{"formula": "BSi2As", "sg": "I-42d, No. 122", "xc": "DFT-LDA", "remark": "doubtful: it includes the strain energy of another functional's geometry", "formation energy [eV per atom]": -0.07}